First-principles data

We ran mBEEF on the Cd_Al defect (next to 3 As and 1 P) in Al₂BPAs₂ (space group P3m1) (on 1 of 8 sublattice sites) (remark: doubtful: it includes the strain energy of another functional's geometry) and found that its energy of substitution is 2.0 eV.
We ran LAK on Li substituting for Sn in rock-salt SnSe (space group Fm-3m) (1 in 16) (remark: doubtful: it includes the strain energy of another functional's geometry) and found that its energy of substitution is -1.6 eV.
We ran PBEsol on the Pb_Mg defect (14-fold site) in Ba₄Mg₃Ag (space group P4/mmm) (on 1 of 12 sublattice sites) (remark: doubtful) and found that its energy of substitution is -1.2 eV.
We ran LDA on Bi substituting for Sb in RbGaSbH (space group P3m1) (1 in 9) (remark: doubtful: it includes the strain energy of another functional's geometry) and found that its energy of substitution is 0.3 eV.
We ran PBEsol on the Mn_Ta defect in TaIrSi (space group Pnma) (on 1 of 8 sublattice sites) and found that its energy of substitution is 1.5 eV.
We ran HSE06 on the Mo_U defect in LiCaUF₈ (space group I4̄) (on 1 of 4 sublattice sites) (remark: doubtful: it includes the strain energy of another functional's geometry) and found that its energy of substitution is 7.5 eV.
When the Ti_Al defect in ordered Ga₀.₅Al₀.₅Sb (space group I4̄2d) (on 1 of 10 sublattice sites) is calculated with HSE06 (remark: doubtful: it includes the strain energy of another functional's geometry), the energy of substitution is 0.9 eV.
We ran r²SCAN+D3(BJ) on the Sn_As defect (site 2 of 6) in In₆GaPAs₆ (space group Cm) (on 1 of 18 sublattice sites) (remark: doubtful: it includes the strain energy of another functional's geometry) and found that its energy of substitution is 1.7 eV.
When the Br_Se defect (site 1 of 2) in La₅AlSe₈ (space group I4̄) (on 1 of 16 sublattice sites) is calculated with N12, the energy of substitution is 0.5 eV.
When the S_O defect in MgH₄O₂At₂ (space group C2/m) (on 1 of 8 sublattice sites) is calculated with r2SCAN, the energy of substitution is 3.3 eV.
We ran PBEsol on Sn substituting for Al in Cu2ZnAlSe4 (space group I-42m) (1 in 4) and found that its energy of substitution is 1.0 eV.
We ran r2SCAN on the P_Se defect in MgSe (space group P4₂/mnm) (on 1 of 16 sublattice sites) and found that its energy of substitution is 3.0 eV.
We ran r2SCAN on Na substituting for Nb in Heusler NbCo2Al (space group Fm-3m) (1 in 8) and found that its energy of substitution is 3.5 eV.
We ran HSE06 on Ga substituting for Al (site 1 of 5) in MgLa2Al7 (space group P-4m2) (1 in 28) and found that its energy of substitution is -0.1 eV.
When the O_N defect in CrWCN (space group P3m1) (on 1 of 9 sublattice sites) is calculated with rMS-RPBEl (remark: doubtful: it includes the strain energy of another functional's geometry), the energy of substitution is -1.0 eV.
We ran rVV10 on the Br_Te defect (6-fold site) in Sn₂Sb₂STe₄ (space group P3̄m1) (on 1 of 16 sublattice sites) and found that its energy of substitution is -0.6 eV.